{"compound": "α-cristobalite SiO2(101) surface with a single-silanol density of 4.9 nm⁻²", "system": "reaction O-InMe2* + NH3 → O-InMe(NH2)* + CH4 (co-reactant's ligand exchange; following O-H* + InMe3 → O-InMe2* + CH4; the grafted In is bonded to one O and one OH of the surface), 1.63 nm² cell", "method": "RPBE//r2SCAN+rVV10", "remark": "not checked against measurements", "adsorption energy before reaction (negative if bound) [eV]": -0.58, "reaction energy (from the separated reactants to the separated products) [eV]": -0.64, "reaction energy (from the separated reactants to the separated products, at the best site found) [eV]": -0.64, "reaction energy (from the separated reactants to the adsorbed products, before desorption) [eV]": -0.51, "desorption energy of the gaseous product [eV]": -0.13}
{"compound": "amorphous indium-zinc oxide (5:1 In:Zn)", "system": "O atom (bonded to 2 In and 2 Zn; 3.46 Å from the defect) at interstitial H (charge +1; as a hydroxyl; nearest metals In at 2.6 Å, In at 2.7 Å, In at 2.7 Å, In at 2.8 Å and In at 3.0 Å)", "method": "DFT-r2SCAN", "remark": "such values missed their lab check; a learned potential made the glass", "quadrupole coupling C_Q of ¹⁷O [MHz]": -2.60, "field-gradient asymmetry η": 0.58}
{"compound": "PtCd", "space_group": "P4/mmm", "system": "(111) top surface, current in that plane and perpendicular to [1-10], single crystal with fully diffuse surfaces", "method": "r2SCAN + a Boltzmann size-effect model", "remark": "not checked against measurements; its bulk resistivity comes from a calculation that missed its lab check", "square-wire resistivity at 295 K (5 nm wide) [μΩ cm]": 17.6, "square-wire resistivity at 295 K (10 nm wide) [μΩ cm]": 10.6, "square-wire resistivity at 295 K (20 nm wide) [μΩ cm]": 6.98}
{"compound": "the reaction Ta(HCl)(NH)Cl2* → Ta(NH)Cl2* + HCl* on N-terminated ε-TaN(10-11)", "method": "harmonic transition-state theory on rev-vdW-DF2", "remark": "this method missed its lab check on barriers; a reactant or product has no intact minimum", "log10 of the forward rate constant in s⁻¹ (200 °C)": 6.4, "log10 of the forward rate constant in s⁻¹ (300 °C)": 7.5, "log10 of the forward rate constant in s⁻¹ (400 °C)": 8.2}
{"compound": "non-crystalline In–Ga–Zn oxide with [In]:[Ga]:[Zn] = 3:1:1", "system": "In atom (bonded to 5 O; 3.45 Å from the defect) at an O vacancy (charge 0; the missing O was bonded to 1 In and 2 Ga; nearest metals Ga at 1.6 Å, In at 1.7 Å, Ga at 2.4 Å, Zn at 2.6 Å and In at 3.4 Å)", "method": "DFT-r2SCAN", "remark": "such values missed their lab check, which had only other elements; a learned potential made the glass", "quadrupole coupling C_Q of ¹¹⁵In [MHz]": -218, "field-gradient asymmetry η": 0.56}
{"compound": "wurtzite ZnO", "space_group": "P63mc", "system": "interstitial H, charge +1, no free-carrier scattering, 1e20 defects/cm³", "method": "PBEsol (partly with r2SCAN force constants) + T-matrix and Boltzmann transport", "remark": "the same calculation in r2SCAN missed its lab check on dopants that give free carriers; the defect's scattering is probably a little low; rough, as an atom is too loosely held to be harmonic", "mean phonon-defect scattering rate from the force-constant change alone (1.5 THz) [ns⁻¹]": 120, "mean phonon-defect scattering rate from the force-constant change alone (2 THz) [ns⁻¹]": 75, "mean phonon-defect scattering rate from the force-constant change alone (3 THz) [ns⁻¹]": 54, "mean phonon-defect scattering rate from the force-constant change alone (4 THz) [ns⁻¹]": 48}
{"compound": "solid Rh2(cod)2Cl2", "system": "molecular crystal, space group P21/c, 4 formula units per primitive cell", "method": "rev-vdW-DF2", "mean Rh-Cl bond length [Å]": 2.408, "mean Rh-C bond length [Å]": 2.108, "shortest intermolecular C-H contact [Å]": 2.43, "shortest intermolecular Cl-H contact [Å]": 2.65, "shortest intermolecular H-H contact [Å]": 2.26, "shortest intermolecular Rh-C contact [Å]": 3.71}
{"compound": "dissociation step *CH3C(C)C → *CH3CC + *C on the (111) facet of Ir", "method": "harmonic transition-state theory on RPBE//rev-vdW-DF2", "log10 of the forward rate constant in s⁻¹ (200 °C)": 2.3, "log10 of the forward rate constant in s⁻¹ (300 °C)": 4.3, "log10 of the forward rate constant in s⁻¹ (400 °C)": 5.7, "log10 of the backward rate constant in s⁻¹ (300 °C, per site at unit coverages)": 4.3}
{"compound": "non-crystalline In–Ga–Zn oxide with [In]:[Ga]:[Zn] = 1:3:2", "system": "O atom (bonded to 1 In, 1 Ga and 2 Zn; 3.30 Å from the defect) at interstitial H (charge -1; as a hydroxyl; nearest metals Ga at 2.4 Å, Ga at 2.5 Å, Zn at 2.6 Å, Zn at 2.7 Å and In at 2.8 Å)", "method": "HSE06 on r2SCAN geometries", "remark": "such values missed their lab check; a learned potential made the glass; metals trap two of the electrons, and in HSE06 such forms are almost never as stable as charge +1", "quadrupole coupling C_Q of ¹⁷O [MHz]": -2.15}
{"compound": "gaseous BHFCl⁻", "system": "doublet, anion of: chlorofluoroborane", "method": "ωB97X-D3(BJ)", "remark": "the ion is at best metastable", "Hirshfeld charge on the B atom [e]": -0.22, "Hirshfeld charge on the H atom [e]": -0.14, "Hirshfeld charge on the F atom [e]": -0.27, "Hirshfeld charge on the Cl atom [e]": -0.36, "Hirshfeld spin population on the B atom": 0.74, "Hirshfeld spin population on the H atom": 0.07}
{"compound": "one Sr adatom on free-standing graphene with a ring vacancy, i.e. six atoms of one hexagon missing", "method": "HSE06+rVV10 on r2SCAN+rVV10 geometries", "remark": "the same calculation in r2SCAN+rVV10 missed its lab check", "binding energy (at its deepest site, against the free atom, positive if bound) [eV]": 6.44, "energy relative to an adatom on the pristine sheet (at its deepest site) [eV]": -5.42}
{"compound": "bixbyite scandium oxide", "system": "P dopant on an O site", "method": "r2SCAN with HSE06 band edges", "remark": "an unsure finite-size correction; the host's gap may be too narrow; this method missed its lab check", "transition level above valence band (+5/+3) [eV]": 2.39, "transition level below conduction band (+5/+3) [eV]": 3.30}
{"compound": "CH3C(CH3)NC adsorbed on the Ni/Si-terminated NiSi(111) surface", "method": "optB88-vdW//rev-vdW-DF2", "remark": "the same calculation in rev-vdW-DF2 missed its lab check", "formation energy (against CH4(g), NH3(g) and H2(g)) [eV]": 3.58}
{"compound": "Al substituting for Cu at the (211) twin boundary in θ-CuAl2", "system": "one antisite atom per 0.74 nm²", "method": "RPBE", "remark": "not checked against measurements", "Rice-Wang change in the work of separation per antisite atom (negative if embrittling) (antisite atom at its most stable site on either fracture surface) [eV]": -0.10}
{"compound": "the second transition state in the aqueous cleavage of the Zn-O bond of Zn(OH)(H2O)2-OZn(OH)(H2O)2 (a cluster model of an oxide of In, Ga, Zn or Sn, such as IGZO or ITO) by HF2⁻", "system": "3 further explicit waters, etchant at 1 mol/L, a path on which the metal first binds the new group; at this point: Zn-O forms and Zn-O breaks", "method": "ωB97M-V/SMD//B3LYP-D4", "Zn-O Wiberg bond order (bond to the leaving group)": 0.06, "intrinsic atomic orbital charge on the central Zn [e]": 1.56, "intrinsic atomic orbital charge on the leaving O [e]": -1.13, "Zn-O Wiberg bond order (forming bond)": 0.12}
{"compound": "thermal-mode ALD Mo on Mo(110) (precursor: MoOF4, co-reactant: Si2H6)", "system": "doses: 10 Pa for 2 s then 100 Pa for 10 s, with 5 s purges", "method": "a mean-field microkinetic model on optB88-vdW//rev-vdW-DF2 (worse than guessing on published processes)", "remark": "this model missed its lab check; some by-products' volatility is assumed", "highest temperature of the ALD window (scanned from 50 to 400 °C) [°C]": 400}